Simulation summary

With DFT-PBEsol, we obtain for the (100) surface of HfVGe [P4/nmm] (thickness t = 3.7 Å) a density of states within about 0.2 eV of the Fermi level of 1.260 states/eV per atom.

Calculations on CdGeTeO6 [P312] with DFT-PBEsol (remark: doubtful) yield a hole mass (harmonic mean over directions) of 1.205 m_e.

Calculations on a neutral zirconium vacancy (VZr) in Pb3Zr2TiO9 [Amm2] (30-site supercell, all Δμ = 0 relative to the elemental phases) with optB88-vdW (remark: doubtful: it includes the strain energy of another functional's geometry) yield a formation energy of 14.14 eV.

With r2SCAN+D3(BJ), we obtain for Mo substituting for V (site 2 of 2) in ZrV2 [P63/mmc] (1 in 24) a density of states within about 0.4 eV of the Fermi level of 1.492 states/eV per atom.

With rSCAN, we obtain for VTeI [P21/m] (remark: doubtful) a mean electron effective mass of 1.98 m_e.

With HSEsol, we obtain for Cd3SbBr3 [Pm] a theoretical widest gap near the Fermi level of 1.308 eV and a theoretical gap between filled and empty levels of 1.308 eV.

With PBEsol+DMFT, we obtain for manganese on the chromium site (MnCr) in RbMgCrF6 [P312] (1 in every 6 substituted) a largest lasting moment of a d shell in the paramagnet of 3.918 μB and a largest instantaneous moment of a d shell of 3.959 μB.

Calculations on the (110) surface of ZnPo [F-43m] (6.7 Å film) with optB86b-vdW yield an ionization energy of 4.93 eV.

Calculations on a neutral boron vacancy (VB) (site 2 of 2) in Al2BP3 [Cm] (72 atoms per supercell) with DFT-HSE06 (remark: doubtful: the moment doesn't fit the electron count, so bands are partly filled on this k-mesh) yield a theoretical widest gap near the Fermi level of 0.806 eV, a theoretical gap between filled and empty levels of 0.000 eV, a net spin moment of the cell of 1.5 μB and a largest spin moment on one atom of 0.276 μB.

Calculations on ordered In0.125Ga0.75Al0.125N [P3m1] with HISS yield a theoretical widest gap near the Fermi level of 2.800 eV and a theoretical gap between filled and empty levels of 2.800 eV.

With DFT-r2SCAN, we obtain for the (010) surface of TiMn2Pt3 [Cmmm] (thickness t = 17.7 Å) (remark: not the ground state; doubtful) a work function of 4.47 eV.

With DFT-HSE06, we obtain for CsKZnSn [Ama2] a theoretical smallest direct gap of 1.142 eV and a hole mass (harmonic mean over directions) of 1.296 m_e.